Within r²SCAN+rVV10, a tetragonal KNbO3(001) film (space group P4mm) between two short-circuited RuO2-terminated SrRuO3(001) electrodes (17 cation planes thick, ending in KO, cubic perovskite SrRuO3 strained to fit the film, abrupt single-domain model, planes counted from the interface that the polarization points away from) (remark: not checked against measurements) is found to have a mean QTAIM charge of the cations in cation plane 7 of 0.83 e, a mean QTAIM charge of the cations in cation plane 8 of 2.86 e, a mean QTAIM charge of the cations in cation plane 9 of 0.83 e, a mean QTAIM charge of the cations in cation plane 10 of 2.86 e, a mean QTAIM charge of the cations in cation plane 11 of 0.83 e and a mean QTAIM charge of the cations in cation plane 12 of 2.86 e.
FE BaTiO3 (tetragonal, P4mm, (001) orientation) between the O-terminated (110) faces of two RuO2 electrodes shorted together (11 cation planes thick, ending in BaO, rutile RuO2 strained to fit the film, single domain, planes counted from the interface that the polarization points away from) was studied in r²SCAN+rVV10 (remark: not checked against measurements; an interface reacted), where its mean QTAIM charge of the cations in cation plane 7 equals 1.56 e, its mean QTAIM charge of the cations in cation plane 8 equals 2.29 e, its mean QTAIM charge of the cations in cation plane 9 equals 1.56 e, its mean QTAIM charge of the cations in cation plane 10 equals 2.25 e and its mean QTAIM charge of the cations in cation plane 11 equals 1.59 e.
Within r²SCAN+rVV10, (0001)-oriented wurtzite AlN between short-circuited oxygen-terminated RuO2(101) electrodes (8 cation planes thick, rutile RuO2 strained to fit the film, single domain, planes counted from the interface that the polarization points away from) (remark: not checked against measurements; an electrode reconstructed; an interface reacted) is found to have a mean QTAIM charge of the cations in cation plane 7 of 2.40 e and a mean QTAIM charge of the cations in cation plane 8 of 2.37 e.
Within r²SCAN+rVV10, a shorted metal-ferroelectric-metal structure of Pca2_1 Hf0.5Zr0.5O2(001) with Mo(110) as top and bottom electrodes (8 cation planes thick, ordered alloy, bcc Mo strained to fit the film, abrupt single-domain model, polarization counted from cubic fluorite, with Y in place of all the outermost cations and 1/2 O removed for each outermost cation at its top interface, polarized toward the top interface, planes counted from the interface that the polarization points away from) (remark: not checked against measurements) is found to have a mean QTAIM charge of the cations in cation plane 7 of 2.65 e and a mean QTAIM charge of the cations in cation plane 8 of 2.01 e.